Computed values

r2SCAN+rVV10 gives a free-standing (011) slab of monoclinic (P21/c) ZrO2 with 8 cation layers (NH-for-O exchange at a coverage of 1 per 38 Å² on each surface) (remark: not checked against measurements; sensitive to the arrangement of H; the k-mesh can miss a band edge) an electron affinity (EA) based on the bulk conduction band edge, averaged over the top and bottom surfaces of 2.19 eV.
r2SCAN+rVV10 predicts that a slab model of the orthorhombic Pca21 HfO2 (010) surface (free-standing, 8 cation layers) (polar c axis, optimized in-plane lattice constants, as-cut surface areas used, unpassivated) (remark: not checked against measurements; the k-mesh can miss a band edge) has an electron affinity (EA) based on the bulk conduction band edge, averaged over the top and bottom surfaces of 2.87 eV.
HSE06 on r2SCAN+rVV10 geometries gives a free-standing (111) slab of monoclinic (P21/c) Hf0.5Zr0.5O2 with 4 cation layers (plane-by-plane Hf/Zr ordering, uncovered surfaces) (remark: not checked against measurements; the k-mesh can miss a band edge) an electron affinity (EA) based on the bulk conduction band edge, averaged over the top and bottom surfaces of 2.64 eV.